* BaRuSbO6 (P312), at 600 K: DFT-r2SCAN median group velocity v$_g$ of the heat carriers in the direction of maximum thermal conductivity 2.0 km/s, median relaxation time τ of the heat carriers in the direction of maximum thermal conductivity 4.4 ps
* SnS$_2$ (tin sulfide) (R-3m, #166), at 300 K: r²SCAN+rVV10 median group velocity v$_g$ of the heat carriers in the direction of maximum thermal conductivity 2.7 km/s, median relaxation time τ of the heat carriers in the direction of maximum thermal conductivity 15 ps
* SrTeO$_4$ (Pbcn, #60), at 300 K: DFT-r2SCAN median group velocity v$_g$ of the heat carriers in the direction of maximum thermal conductivity 1.9 km/s, median relaxation time τ of the heat carriers in the direction of maximum thermal conductivity 7.2 ps
* YAl$_3$N$_4$ (yttrium aluminum nitride) (Cm, #8), at 600 K: DFT-r2SCAN median group velocity v$_g$ of the heat carriers in the direction of maximum thermal conductivity 3.2 km/s, median relaxation time τ of the heat carriers in the direction of maximum thermal conductivity 4.9 ps
* RbDyO$_2$ (rubidium dysprosium oxide) (R-3m, #166), at 600 K: DFT-r2SCAN median group velocity v$_g$ of the heat carriers in the direction of maximum thermal conductivity 2.0 km/s, median relaxation time τ of the heat carriers in the direction of maximum thermal conductivity 3.2 ps
* PrBi2O4I (P4/mmm), at 600 K: DFT-r2SCAN median group velocity v$_g$ of the heat carriers in the direction of maximum thermal conductivity 1.6 km/s, median relaxation time τ of the heat carriers in the direction of maximum thermal conductivity 3.7 ps
* Li$_4$SrN$_2$ (lithium strontium nitride) (I4$_1$/amd, #141), at 600 K: DFT-r2SCAN median group velocity v$_g$ of the heat carriers in the direction of maximum thermal conductivity 3.1 km/s, median relaxation time τ of the heat carriers in the direction of maximum thermal conductivity 1.2 ps
* La$_2$PtO$_4$ (lanthanum platinum oxide) (Cmce, #64), at 600 K: DFT-r2SCAN median group velocity v$_g$ of the heat carriers in the direction of maximum thermal conductivity 2.1 km/s, median relaxation time τ of the heat carriers in the direction of maximum thermal conductivity 3.3 ps
* Ca$_3$CoScO$_6$ (calcium cobalt scandium oxide) (R-3c, #167), at 300 K: r²SCAN+U median group velocity v$_g$ of the heat carriers in the direction of maximum thermal conductivity 3.4 km/s, median relaxation time τ of the heat carriers in the direction of maximum thermal conductivity 4.1 ps
* HoPS (Pnma), at 300 K: DFT-r2SCAN median group velocity of heat-carrying phonons along the direction of lowest thermal conductivity 1.9 km/s, median lifetime of heat-carrying phonons along the direction of lowest thermal conductivity 21 ps
* GeSe (R-3m, #166), at 600 K: r²SCAN+rVV10 median group velocity v$_g$ of the heat carriers in the direction of maximum thermal conductivity 1.7 km/s, median relaxation time τ of the heat carriers in the direction of maximum thermal conductivity 5.2 ps
* PdSeO4 (C2/c), at 300 K: DFT-r2SCAN median group velocity v$_g$ of the heat carriers in the direction of maximum thermal conductivity 2.3 km/s, median relaxation time τ of the heat carriers in the direction of maximum thermal conductivity 13 ps
* CdI2-type ZrTe$_2$, at 600 K: r²SCAN+rVV10 median group velocity v$_g$ of the heat carriers in the direction of maximum thermal conductivity 1.5 km/s, median relaxation time τ of the heat carriers in the direction of maximum thermal conductivity 8.7 ps
* SnHPO$_3$ (Cc, #9), at 300 K: r²SCAN+rVV10 median group velocity v$_g$ of the heat carriers in the direction of maximum thermal conductivity 2.1 km/s, median relaxation time τ of the heat carriers in the direction of maximum thermal conductivity 10 ps
* GaSe2 (P-1), at 300 K: r²SCAN+rVV10 median group velocity v$_g$ of the heat carriers in the direction of maximum thermal conductivity 1.5 km/s, median relaxation time τ of the heat carriers in the direction of maximum thermal conductivity 10 ps
* BaMn(AsO$_4$)$_2$ (C2/m, #12), at 300 K: r²SCAN+U median group velocity of heat-carrying phonons along the direction of lowest thermal conductivity 1.7 km/s, median lifetime of heat-carrying phonons along the direction of lowest thermal conductivity 4.6 ps